crystal & symmetry & theory & remark & direct absorption onset at α = 1 μm⁻¹ [eV] & theoretical absorption onset relative to the band gap [eV] & direct absorption onset at α = 10 μm⁻¹ [eV] & optical absorption coefficient for vertical transitions at a wavelength of 589 nm [per μm] & ideal solar cell efficiency for a 0.5 μm thick absorber with direct absorption only [%] \\
\hline
Mg2VO3 & P-3m1 & r²SCAN+U shifted to the HSE06 gap & - & 4.06 & 0.91 & 4.26 & 0.00 & 0.1 \\
monoclinic C9H9ClO3 & P21 & r²SCAN+rVV10 shifted to the HSE06 gap & - & 4.41 & 0.11 & 4.82 & 0.00 & 0.0 \\
orthorhombic K3HF2 & Immm & r²SCAN shifted to the HSE06 gap & - & 5.95 & 0.58 & 6.10 & 0.00 & 0.0 \\
orthorhombic CH5BN2S & Pnma & r²SCAN+rVV10 shifted to the HSE06 gap & - & 5.46 & 0.43 & 5.68 & 0.00 & 0.0 \\
trigonal Cs3Ag2ScCl8 & P-3m1 & r²SCAN+rVV10 shifted to the HSE06 gap & - & 4.68 & 0.04 & 4.74 & 0.00 & 0.0 \\
orthorhombic Ra2PbF6 & Immm & r²SCAN shifted to the HSE06 gap with spin–orbit coupling & - & 6.24 & 0.44 & 6.24 & 0.00 & 0.0 \\
orthorhombic BaYON & Pca21 & r²SCAN shifted to the HSE06 gap & - & 3.15 & 0.35 & 3.54 & 0.00 & 3.8 \\
stillwellite-type PrGeBO5 & P31 & r²SCAN shifted to the HSE06 gap & 4f levels left out & 6.62 & 0.59 & 7.25 & 0.00 & 0.0 \\